| Crystal | Symmetry | Theory | Directional harmonic mean hole mass ⟨1/mh*⟩⁻¹ [m0] | Enthalpy of mixing ΔH_mix from the Cm end members In2GaSe2S and Al2GaSe2S [meV/atom] |
|---|---|---|---|---|
| Al3InGa2Se4S2 | Cm | PBE+D3(BJ) | 0.373 | -3.682 |